First-principles data

[r2SCAN+rVV10//rev-vdW-DF2] CH on Mo(321), surface cell area 1.11 nm²: average formation energy per adsorbate with respect to CH4 and H2 gases, 0.9 adsorbates/nm² = 0.45 eV, average formation energy per adsorbate with respect to CH4 and H2 gases, 3.6 adsorbates/nm² = 0.37 eV, average formation energy per adsorbate with respect to CH4 and H2 gases, 5.4 adsorbates/nm² = 0.36 eV, average formation energy per adsorbate with respect to CH4 and H2 gases, 7.2 adsorbates/nm² = 0.44 eV
[r2SCAN+rVV10//rev-vdW-DF2] *MoO(NH2)(OH) → *MoO(H2O)(NH) on β-Mo2N(001) (Mo/N termination) (remark: the same calculation in rev-vdW-DF2 missed its lab check): ETS − EIS, with the adsorbed reactant as initial state = 1.40 eV
[r2SCAN+rVV10] monoclinic (P21/c) HfO2 with Gd on 3.12% of the cation sites and Ta on 3.12% of the cation sites, stress-free, one quasi-random Hf30GdTaO64 cell (remark: not checked against measurements): minimum pseudocubic lattice parameter = 5.097 angstrom, bpc (apc ≤ bpc ≤ cpc) = 5.193 angstrom, maximum pseudocubic lattice parameter = 5.260 angstrom
[DD-PBE0 on r2SCAN geometries] an extra Li atom in amorphous sp²-bonded BN, charge +1, Fermi level at mid-gap, mean over cells' lowest sites (remark: not checked against measurements; the glass is a bond-switching model; the glass settled further in some cells): E_sol (ref. free Li atom) = -3.46 eV
[r2SCAN on r2SCAN+rVV10 geometries] clean Ru(0001), surface Ru atom (bonded to 9 Ru, and to C of the adsorbate; level with the adsorbate-free surface's top heavy atom) beside intact adsorbed benzaldehyde, θ = 0.99 nm⁻²: Bader effective charge of ruthenium in the ground state = 0.10 e, atoms-in-molecules (AIM) charge on Ru with the core vacancy present and its charge counted = -0.21 e
[transition-state theory on rev-vdW-DF2//r2SCAN+rVV10] clean W(110), reaction SiH2(NEt2)2 → SiH(NEt2)2* + H* (SiH2(NEt2)2 = bis(diethylamino)silane) at a full inhibitor layer of (dimethylamino)trimethylsilane (bound by SiMe3(NMe2) → SiC5H14N* + ½ H2; 2.0 per nm²), less one molecule per cell,, A = 1.48 nm², P = 10 Pa (remark: not checked against measurements; assumes that the H is carried off; with estimated vibrations): log₁₀ of the net reaction rate per surface site (s⁻¹) at 150 °C, side reactions ignored = 4.3, log₁₀ of the net reaction rate per surface site (s⁻¹) at 250 °C, side reactions ignored = 4.2, log₁₀ of the net reaction rate per surface site (s⁻¹) at 350 °C, side reactions ignored = 4.2
[DFT (r2SCAN)] an extra Ga atom in hydrogenated amorphous silicon carbonitride (SiCN:H) with 39% H, charge +1, mean over cells' lowest sites (remark: the glass is a bond-switching model): QB(Ga) = 0.91 e, total spin magnetic moment = 0 Bohr magnetons
[scalar-relativistic Hartree-Fock] an isolated pair of neutral Al and Os atoms, lowest electronic state found, relative to the separate atoms (remark: not checked against measurements; lacks spin-orbit coupling, which matters here): V(r = 1.5 Å) = 13.73 eV, V(r = 1.6 Å) = 8.797 eV, V(r = 1.8 Å) = 3.041 eV, V(r = 2 Å) = 0.719 eV, V(r = 2.2 Å) = -0.434 eV
[hybrid DFT (HSE06)] interstitial H near the interface of Al2O3 on GaN(0001), 4.6 Å into the amorphous Al2O3 from interface 2, the N face, (000-1), of GaN against Al2O3, bonded to 1 O at charge +1, bonded to 1 Al at charge -1 (remark: one site in one model; its depth differs with its charge): net spin magnetic moment in charge state +1 = 0.00 Bohr magnetons, shortest bond length of the H atom, to O, charge state +1 = 0.971 angstrom, IAO charge of the H atom, charge state +1 = 0.39 e
[optB88-vdW//rev-vdW-DF2] atomic N overlayer on the Co-Si co-terminated (100) face of CoSi, surface cell area 1.17 nm² (remark: not checked against measurements; the surface itself rearranges; lies above a mixture of thinner and denser layers in rev-vdW-DF2): E_form per adsorbate (mean, 6.8 nm⁻², N2(g) reference) = 0.15 eV, E_form per adsorbate (mean, 8.5 nm⁻², N2(g) reference) = 0.05 eV
[r2SCAN+rVV10] a free-standing (001) film of 6 cation layers cut from antipolar orthorhombic (Pbca) HfO2, indexed on a 10.0 × 5.2 × 5.0 Å cell, with 2 HF taken up on each face per 52 Å² cell (remark: not checked against measurements; sensitive to the arrangement of H; the k-mesh can miss a band edge): electron affinity (EA) based on the bulk conduction band edge, averaged over the top and bottom surfaces = 3.44 eV
[hybrid DFT (HSE06)] Pca2₁ HfO2 with 6.25% Al on cation sites and 3.12% F on anion sites, zero external stress, random alloy modelled by one Hf30Al2O62F2 SQS (remark: not checked against measurements): cell length a = 5.259 angstrom, b-axis length = 5.014 angstrom, c-axis lattice constant = 5.052 angstrom